When In2BAs3 in P3m1 is calculated with GGA-PBE, the volume per atom is 24 Å³ per atom.

We ran GGA-PBE on germanium incorporated on the silicon sublattice (Ge_Si) in titanium monosilicide (TiSi) in Cmmm (doped with 25% germanium) and found that its N(E) within ~0.4 eV of E_F is 0.609 states/eV per atom.

We ran MACE-MPA-0 (machine-learned potential) on tin incorporated on the gallium sublattice (Sn_Ga) in ordered Al0.25Ga0.75P in P-43m (site fraction 1/12) and found that its substitution energy E_sub is 1.0 eV.

We ran GGA-PBEsol on the (11-20) surface plane of In2CS in P3m1 (7.6 Å thin film) and found that its average nearest-neighbor distance is 2.232 Å, its distance between the top and bottom atomic planes of the slab is 6.040 Å and its min. internuclear distance is 2.090 Å.

We ran GGA-PBEsol on MgHgSe2 in P-4m2 and found that its a-axis length is 4.304 Å, its c lattice constant is 5.940 Å, its density ρ is 5.777 g/cm3, its average nearest-neighbor distance is 2.594 Å and its average distance between Se and its 4 nearest neighbours is 2.615 Å.

When RbKPtCl6 in F-43m is calculated with GGA-PBEsol, the static relative permittivity is 8.

We ran DFT-LDA on anti-CdI2-type silver oxide and found that its N(E) within ~0.4 eV of E_F is 0.564 states/eV per atom.

We ran GGA-PBEsol on a freestanding sheet of ordered Sn0.5Ge0.5Se in P21/m (2-layer slab) and found that its calculated E_g (direct) is 0.834 eV.